Calculated properties

We ran rev-vdW-DF2 on Al(CH₃)₃Br* → Al(CH₃)₂Br* + CH₃* on Al/Sc-terminated Al₃Sc(111) (remark: this method puts whole depositions too far uphill; an adsorbate has partly split) and found that its reaction energy for separately adsorbed reactants and products is -0.51 eV. We ran PBEsol (partly with r²SCAN force constants) + T-matrix and Boltzmann transport on a Fe_{Ga} center in monoclinic Ga₂O₃ (neutral defect with 5 unpaired electrons on the octahedrally coordinated Ga site, at 1×10²⁰ cm⁻³, orientation-averaged) (remark: the same calculation in r2SCAN missed its lab check; leaves out scattering by the defect's spin or reorientation; the change in the bonds probably reaches beyond the atoms calculated) and found that its k_L (T = 300 K, boundary scattering length 20 nm) is 5.77 W m-1 K-1, its k_L (T = 300 K, boundary scattering length 100 nm) is 9.42 W m-1 K-1 and its k_L (T = 300 K, boundary scattering length 1000 nm) is 14.1 W m-1 K-1. When GaS monolayer, free-standing, with one top-side S point vacancy and one Ti atom (deposited from above, final relaxed position, 63 atoms in the periodic sheet) is calculated with r²SCAN+rVV10, the E_HOMO vs. vacuum level on the side with the atom is -5.11 eV and the LUMO level, with the atom-side vacuum level as zero is -3.98 eV. When the reaction EtSH → SEt* + H* (dissociative adsorption) on pristine Ru(0001) surface (surface cell area 1.01 nm²) is calculated with r²SCAN+rVV10 (remark: not checked against measurements), the energy of adsorption before reaction, with negative values for bound states is -1.94 eV and the reaction energy relative to the separated reactants is -3.37 eV.